BaAg2Al (P6_3/mmc, #194) by r2SCAN -> volume-normalised absorption cross-section of a small spherical particle in water over 400–700 nm 40 μm²/μm³, volume-normalised absorption cross-section of a small spherical particle in water over 700–1350 nm 5.5 μm²/μm³
BaMg10Ag2 (Fmmm, #69) by r2SCAN -> number of 5p electrons per barium atom in filled states 6.0, mean energy of the filled barium 5p states measured from the Fermi level -13.62 eV, number of 4d electrons per silver atom in filled states 9.9, mean energy of the filled silver 4d states measured from the Fermi level -5.10 eV
NaPmTe2 (R-3m, #166) by r²SCAN+rVV10 -> hole effective mass m_h* in the (001) plane 0.45 mₑ, c-axis hole effective mass 1.6 mₑ
Eu2VO4 (C2/m) by r²SCAN+U -> optical reflectivity R at 450 nm 14 %, optical reflectivity R at 550 nm 11 %, optical reflectivity R at 633 nm 8 %, optical reflectivity R at 650 nm 7 %
SrNi2Ga5 (Immm, #71) by r2SCAN -> number of 3d electrons per nickel atom in filled states 8.9, mean energy of the filled nickel 3d states measured from the Fermi level -2.18 eV, number of 4s electrons per gallium atom in filled states 1.2, mean energy of the filled gallium 4s states measured from the Fermi level -6.45 eV, number of 4p electrons per gallium atom in filled states 2.3, mean energy of the filled gallium 4p states measured from the Fermi level -3.48 eV
Li2EuGeS4 (I-42m, #121) by r2SCAN -> number of 5d electrons per europium atom in filled states 1.3, number of 4f electrons per europium atom in filled states 7.0, centroid of the occupied Eu 4f PDOS (E_VBM = 0) -0.06 eV, number of 4s electrons per germanium atom in filled states 1.2, centroid of the occupied Ge 4s PDOS (E_VBM = 0) -11.68 eV, number of 4p electrons per germanium atom in filled states 2.2
C16H19FO (P2_1, #4) by HSE06 -> theoretical E_g^dir 4.85 eV, theoretical band gap with SOC 4.80 eV
NH6AsO4 (I-42d, #122) by GW (G0W0 from r²SCAN) -> theoretical E_g^dir 8.03 eV, VBM quasiparticle weight Z 0.80, quasiparticle weight at the conduction band minimum 0.86, theoretical band gap with SOC 7.90 eV, theoretical direct gap E_g,dir with spin-orbit coupling included 8.02 eV
Ba2CdTe2F2 (P-4m2, #115) by r²SCAN+rVV10 -> m_n* parallel to the (001) plane 0.25 mₑ, effective mass of electrons along the crystallographic c axis 0.65 mₑ
NiCoCrO4 (P4_1, #76) by r²SCAN+U -> magnetisation μ_0M 0.17 T
Y2TiRh4P3 (P-4m2) by r2SCAN -> Drude plasma frequency 2.06 eV, v_F,rms 2.30 ×10⁵ m/s, resistivity–mean free path product (ρλ) 28.5 ×10⁻¹⁶ Ω m², minimum unscreened plasma frequency 2.03 eV, maximum plasma frequency 2.07 eV, ρλ product along the best axis 27.9 ×10⁻¹⁶ Ω m²
Na2CaPaF8 (I-4m2, #119) by r2SCAN -> average atomic basin volume of sodium from Bader analysis 8.1 Å³, average atomic basin volume of calcium from Bader analysis 11.4 Å³, average atomic basin volume of protactinium from Bader analysis 16.5 Å³, average atomic basin volume of fluorine from Bader analysis 15.0 Å³
Eu3Al2As4 (C2/c, #15) by r²SCAN+rVV10 -> formation energy from the elements -1.16 eV atom⁻¹
Cs2UCl2F4 (C2/m) by r²SCAN+U -> U-site μ_spin magnitude (incl. SOC) 1.54 Bohr magnetons, total spin magnetization with SOC 1.90 μB per formula unit
SrNb2O4 (Pbcm, #57) by r2SCAN -> shear modulus 80.4 GPa, Young's modulus 207 GPa, transverse contraction ratio 0.29, D_calc 5.97 g/cm³, bulk modulus of elasticity 159 GPa, universal anisotropy index A^U 2.0
HfIr (Cmcm) by r2SCAN -> number of 5d electrons per hafnium atom in filled states 2.9, mean energy of the filled hafnium 5d states measured from the Fermi level -3.25 eV, number of 5d electrons per iridium atom in filled states 8.0, mean energy of the filled iridium 5d states measured from the Fermi level -3.30 eV
CaNiSn3 (Cmmm, #65) by r2SCAN -> elastic constant C44 20.6 GPa, elastic constant C55 34.1 GPa, elastic constant C66 36.0 GPa
Zr5ZnAs3 (P6_3/mcm, #193) by r2SCAN -> interband ε_2 at 3 eV 12, interband ε_2 at 5 eV 11
C22H17As (P2_1, #4) by r²SCAN+rVV10 -> number of 2p electrons per carbon atom in filled states 3.1, centroid of the occupied C 2p PDOS (E_VBM = 0) -5.42 eV, number of 1s electrons per hydrogen atom in filled states 0.7, centroid of the occupied H 1s PDOS (E_VBM = 0) -6.17 eV, number of 4s electrons per arsenic atom in filled states 1.5, centroid of the occupied As 4s PDOS (E_VBM = 0) -9.40 eV
Ca3PuTe4 (P4/mmm, #123) by r²SCAN+rVV10 -> mean energy of the filled tellurium 5p states measured from the Fermi level -3.57 eV
SrPtAl (P4/nmm) by r2SCAN -> first-neighbor distance r(Pt–Al) 2.55 Å, first-neighbor distance r(Sr–Pt) 3.29 Å
ScRhZn11 (C2/m, #12) by r2SCAN -> volume-normalised absorption cross-section of a small spherical particle in water over 400–700 nm 14 μm²/μm³, volume-normalised absorption cross-section of a small spherical particle in water over 700–1350 nm 4.0 μm²/μm³
Mg2SnGeP4 (I-4, #82) by r2SCAN -> elastic constant C11 99.1 GPa, elastic constant C12 49.6 GPa, elastic constant C13 54.5 GPa, elastic constant C33 86.8 GPa, elastic constant C44 45.5 GPa, elastic constant C66 39.6 GPa
C8H20N2O10 (P2_1/c, #14) by r2SCAN -> r²SCAN bandgap excluding SOC 4.25 eV
Ag2In2SiS6 (Cc) by r2SCAN -> elastic constant C11 69.4 GPa, elastic constant C12 29.7 GPa, elastic constant C13 22.1 GPa, elastic constant C22 54.0 GPa, elastic constant C23 26.6 GPa, elastic constant C33 64.3 GPa
CoNi2Cu (R-3m, #166) by r2SCAN -> shear modulus 89.4 GPa, Young's modulus 234 GPa, transverse contraction ratio 0.31, D_calc 9.24 g/cm³, bulk modulus of elasticity 205 GPa, universal anisotropy index A^U 1.5
Zr12IrIn3 (P4/mmm) by r2SCAN -> Zr 4d PDOS at E_F (states/eV/Zr atom) 1.03, Ir 5d PDOS at E_F (states/eV/Ir atom) 0.42, In 5s PDOS at E_F (states/eV/In atom) 0.021, In 5p PDOS at E_F (states/eV/In atom) 0.25
LaMg2Ag2 (I4/mmm) by r2SCAN -> Drude plasma frequency 5.18 eV, v_F,rms 5.82 ×10⁵ m/s, resistivity–mean free path product (ρλ) 11.2 ×10⁻¹⁶ Ω m², minimum unscreened plasma frequency 5.06 eV, maximum plasma frequency 5.24 eV, ρλ product along the best axis 10.8 ×10⁻¹⁶ Ω m²
RbAgSe (P-6m2, #187) by r²SCAN+rVV10 shifted to the HSE06 gap -> static refractive index n(0) 2.46, high-frequency dielectric constant 6.06, n(589 nm) 2.45, long-wavelength birefringence 0.639, birefringence (λ = 589 nm) 0.518, absorption threshold for vertical transitions at α = 1 μm⁻¹ 1.14 eV
Ni2CrSnO6 (R3, #146) by r²SCAN+U -> d(log moment)/d(log volume) 0.27, bulk modulus of elasticity 206 GPa
Y6C2O (C2/m) by r²SCAN+rVV10 -> real relative permittivity (n² − k²) at 633 nm 0.81, dielectric loss factor ε″ at 633 nm wavelength 7.9
K3Tm(PO4)2 (P21/m) by r2SCAN -> electron effective mass along a direction 11° from the reciprocal axis c* 0.56 mₑ, conduction-band effective mass normal to that direction 0.53 mₑ